Simulation summary

Al(111) at a terrace loading of 3.6 I/nm², etch step *AlI + *I → AlI2(g) (the Al is an adatom, and takes I from the terrace), 1.10 nm² cell | r²SCAN+rVV10 (remark: not checked against measurements; another form of the site takes a further ligand with no barrier; other bonds change too; the open-shell product is less sure; the saddle may be that of another motion) | effective barrier including desorption, defined as the largest rise from any state to a later state 2.52 eV
gaseous GeH(vinyl), name: hydrido(vinyl)germanium | ωB97M-V//ωB97X-D3(BJ) | weight of Ge-centered 4p orbitals in the relaxed anion's excess-electron orbital 83 % | weight of C-centered 2p orbitals in the relaxed anion's excess-electron orbital 16 % | root-mean-square radius of the excess electron's orbital at the optimized anion geometry 2.2 Å